Relaxed structures from a DFT study of Al on Ge's site next to N on Ge's site in Ge (Fd-3m); at the measured lattice

They can include metastable forms, forms that only their symmetry keeps from distorting, and reference structures, such as a clean host or a free molecule. Many lattices were held, and may come from another functional. Learned potentials proposed many of the starting structures, and made any amorphous part.

A supercell with the defect (1 Al, 62 Ge and 1 N atoms, charge -2), relaxed in r2SCAN:
64
Lattice="-11.3141 0.0001 0 -0.0001 11.3155 0 0 0 -11.3156" pbc="T T T"
Ge -10.629 0.675 -10.621
Ge -4.958 0.725 -10.642
Ge -7.777 3.549 -10.612
Ge -2.129 3.543 -10.594
Ge -10.589 6.37 -10.594
Ge -4.915 6.401 -10.601
Ge -7.793 9.189 -10.594
Ge -2.142 9.198 -10.599
Ge -6.374 2.134 -9.196
Ge -0.713 2.111 -9.201
Ge -9.178 4.956 -9.168
Ge -0.731 7.748 -9.187
Ge -6.331 7.815 -9.18
Ge -3.593 10.622 -9.203
Ge -3.485 5.041 -9.133
Ge -9.273 10.581 -9.137
Ge -7.823 0.714 -7.788
Ge -2.168 0.728 -7.798
Ge -10.614 3.524 -7.776
Ge -4.963 3.601 -7.801
Ge -7.771 6.403 -7.767
Ge -10.755 9.159 -7.657
Ge -4.911 9.185 -7.717
Ge -2.128 6.498 -7.611
Ge -3.562 2.175 -6.395
Ge -0.671 4.969 -6.361
Ge -6.393 10.619 -6.408
Ge -9.245 2.084 -6.347
Ge -6.317 5.031 -6.338
Ge -9.232 7.754 -6.321
Ge -1.025 10.546 -6.22
Al -3.29 8.209 -6.127
N -2.536 9.722 -5.311
Ge -4.98 0.733 -5.007
Ge -7.767 3.528 -4.96
Ge -2.132 3.568 -4.956
Ge -4.816 6.506 -4.995
Ge -10.708 0.633 -4.915
Ge -10.609 6.325 -4.858
Ge -7.79 9.2 -4.949
Ge -3.414 10.588 -3.853
Ge -0.83 7.868 -3.74
Ge -6.345 7.769 -3.554
Ge -6.355 2.126 -3.541
Ge -0.706 2.159 -3.532
Ge -9.135 4.938 -3.513
Ge -3.528 5 -3.528
Ge -9.237 10.567 -3.507
Ge -2.097 0.643 -2.207
Ge -2.026 6.38 -2.154
Ge -10.667 9.073 -2.166
Ge -4.856 9.21 -2.239
Ge -7.786 0.696 -2.144
Ge -10.584 3.541 -2.106
Ge -4.923 3.543 -2.143
Ge -7.733 6.368 -2.104
Ge -3.522 2.096 -0.754
Ge -3.494 7.775 -0.756
Ge -6.331 10.603 -0.76
Ge -9.186 2.101 -0.697
Ge -0.693 4.949 -0.687
Ge -6.315 4.951 -0.69
Ge -9.181 7.767 -0.714
Ge -0.701 10.555 -0.743

A supercell with the defect (1 Al, 62 Ge and 1 N atoms, charge -2), relaxed in HSE06:
64
Lattice="-11.3141 0.0001 0 -0.0001 11.3155 0 0 0 -11.3156" pbc="T T T"
Ge -10.63 0.673 -10.621
Ge -4.958 0.724 -10.641
Ge -7.776 3.548 -10.611
Ge -2.129 3.544 -10.593
Ge -10.589 6.369 -10.592
Ge -4.914 6.401 -10.603
Ge -7.793 9.191 -10.594
Ge -2.142 9.198 -10.599
Ge -6.373 2.134 -9.195
Ge -0.714 2.109 -9.202
Ge -9.177 4.955 -9.168
Ge -0.73 7.75 -9.187
Ge -6.332 7.813 -9.181
Ge -3.591 10.622 -9.203
Ge -3.484 5.043 -9.13
Ge -9.276 10.58 -9.134
Ge -7.824 0.714 -7.788
Ge -2.166 0.726 -7.797
Ge -10.616 3.522 -7.777
Ge -4.963 3.601 -7.8
Ge -7.772 6.402 -7.766
Ge -10.761 9.159 -7.651
Ge -4.909 9.182 -7.717
Ge -2.126 6.499 -7.608
Ge -3.558 2.177 -6.397
Ge -0.668 4.969 -6.36
Ge -6.392 10.619 -6.41
Ge -9.246 2.084 -6.348
Ge -6.314 5.034 -6.338
Ge -9.232 7.755 -6.32
Ge -1.032 10.544 -6.211
Al -3.282 8.217 -6.116
N -2.545 9.748 -5.317
Ge -4.981 0.737 -5.01
Ge -7.765 3.529 -4.962
Ge -2.13 3.568 -4.955
Ge -4.814 6.507 -4.99
Ge -10.709 0.631 -4.915
Ge -10.603 6.322 -4.854
Ge -7.79 9.2 -4.949
Ge -3.416 10.591 -3.859
Ge -0.839 7.868 -3.759
Ge -6.347 7.769 -3.553
Ge -6.357 2.125 -3.541
Ge -0.706 2.157 -3.531
Ge -9.132 4.933 -3.511
Ge -3.526 5 -3.526
Ge -9.238 10.565 -3.508
Ge -2.099 0.64 -2.208
Ge -2.02 6.38 -2.156
Ge -10.672 9.065 -2.172
Ge -4.853 9.21 -2.242
Ge -7.788 0.693 -2.145
Ge -10.584 3.538 -2.104
Ge -4.924 3.542 -2.143
Ge -7.735 6.367 -2.101
Ge -3.522 2.096 -0.754
Ge -3.491 7.775 -0.76
Ge -6.329 10.602 -0.762
Ge -9.185 2.1 -0.696
Ge -0.693 4.949 -0.687
Ge -6.315 4.95 -0.69
Ge -9.183 7.768 -0.714
Ge -0.699 10.551 -0.747

A supercell with the defect (1 Al, 62 Ge and 1 N atoms, charge -2), relaxed in PBEsol:
64
Lattice="-11.3141 0.0001 0 -0.0001 11.3155 0 0 0 -11.3156" pbc="T T T"
Ge -10.642 0.7 -10.614
Ge -4.957 0.732 -10.634
Ge -2.152 3.541 -10.593
Ge -7.783 3.555 -10.617
Ge -10.607 6.383 -10.633
Ge -4.945 6.397 -10.597
Ge -7.801 9.19 -10.592
Ge -2.147 9.193 -10.594
Ge -6.37 2.143 -9.196
Ge -0.733 2.09 -9.167
Ge -9.196 4.969 -9.197
Ge -3.504 5.039 -9.159
Ge -0.729 7.744 -9.197
Ge -6.301 7.839 -9.158
Ge -9.252 10.609 -9.167
Ge -3.597 10.611 -9.198
Ge -7.816 0.721 -7.786
Ge -10.617 3.525 -7.786
Ge -4.951 3.583 -7.792
Ge -7.759 6.392 -7.794
Ge -2.188 0.645 -7.719
Ge -2.148 6.47 -7.652
Ge -10.695 9.155 -7.718
Ge -4.869 9.193 -7.651
Ge -9.24 2.099 -6.36
Ge -3.574 2.143 -6.362
Ge -6.336 5.007 -6.35
Ge -0.712 4.951 -6.397
Ge -9.198 7.768 -6.361
Ge -6.389 10.629 -6.397
Ge -0.903 10.439 -6.199
Al -3.219 8.121 -6.112
Ge -4.958 0.667 -4.954
Ge -10.675 6.384 -4.955
Ge -4.851 6.49 -5.023
N -2.095 9.247 -4.954
Ge -10.692 0.647 -4.929
Ge -7.802 3.539 -4.948
Ge -2.141 3.554 -4.95
Ge -7.785 9.199 -4.95
Ge -0.839 7.993 -3.797
Ge -3.349 10.504 -3.798
Ge -9.195 5.005 -3.551
Ge -3.56 5 -3.557
Ge -6.34 7.78 -3.556
Ge -6.337 2.145 -3.55
Ge -0.72 2.143 -3.53
Ge -9.197 10.619 -3.53
Ge -2.147 0.656 -2.189
Ge -2.104 6.446 -2.209
Ge -10.684 9.193 -2.188
Ge -4.895 9.237 -2.209
Ge -7.776 0.734 -2.134
Ge -10.604 3.565 -2.134
Ge -4.946 3.567 -2.131
Ge -7.774 6.394 -2.131
Ge -3.541 2.125 -0.755
Ge -9.214 7.799 -0.754
Ge -9.207 2.132 -0.707
Ge -6.356 4.984 -0.708
Ge -0.721 4.99 -0.742
Ge -3.539 7.801 -0.743
Ge -6.351 10.619 -0.742
Ge -0.736 10.605 -0.723

A supercell with the defect (1 Al, 62 Ge and 1 N atoms, charge -2), relaxed in RPBE:
64
Lattice="-11.3141 0.0001 0 -0.0001 11.3155 0 0 0 -11.3156" pbc="T T T"
Ge -10.631 0.665 -10.622
Ge -4.962 0.727 -10.64
Ge -7.781 3.553 -10.616
Ge -2.135 3.55 -10.593
Ge -10.597 6.376 -10.607
Ge -4.908 6.398 -10.603
Ge -7.803 9.189 -10.588
Ge -2.153 9.198 -10.596
Ge -6.378 2.136 -9.198
Ge -0.717 2.098 -9.202
Ge -9.183 4.962 -9.176
Ge -0.742 7.744 -9.191
Ge -6.315 7.819 -9.182
Ge -3.604 10.616 -9.196
Ge -3.476 5.051 -9.127
Ge -9.28 10.575 -9.13
Ge -7.822 0.712 -7.791
Ge -2.177 0.708 -7.778
Ge -10.613 3.516 -7.787
Ge -4.963 3.603 -7.807
Ge -7.77 6.409 -7.779
Ge -10.759 9.15 -7.659
Ge -4.891 9.167 -7.688
Ge -2.134 6.5 -7.595
Ge -9.243 2.085 -6.351
Ge -3.568 2.175 -6.389
Ge -0.672 4.956 -6.372
Ge -6.396 10.608 -6.411
Ge -6.324 5.03 -6.347
Ge -9.232 7.75 -6.325
Ge -0.997 10.523 -6.203
Al -3.263 8.193 -6.106
N -2.394 9.578 -5.13
Ge -4.982 0.716 -5.006
Ge -7.769 3.525 -4.964
Ge -2.138 3.57 -4.955
Ge -4.82 6.51 -5.022
Ge -10.701 0.638 -4.92
Ge -10.617 6.315 -4.867
Ge -7.799 9.2 -4.948
Ge -0.841 7.928 -3.827
Ge -3.416 10.593 -3.815
Ge -6.343 7.774 -3.565
Ge -6.346 2.128 -3.545
Ge -0.709 2.161 -3.535
Ge -9.126 4.945 -3.514
Ge -3.536 5.014 -3.539
Ge -9.233 10.581 -3.506
Ge -2.107 0.655 -2.195
Ge -2.028 6.422 -2.197
Ge -10.69 9.085 -2.19
Ge -4.873 9.223 -2.232
Ge -7.785 0.708 -2.142
Ge -10.587 3.549 -2.113
Ge -4.922 3.549 -2.146
Ge -7.728 6.375 -2.105
Ge -3.502 7.784 -0.766
Ge -6.343 10.605 -0.753
Ge -9.195 2.106 -0.696
Ge -3.525 2.107 -0.749
Ge -6.313 4.953 -0.691
Ge -0.704 4.969 -0.712
Ge -9.191 7.775 -0.733
Ge -0.711 10.554 -0.744
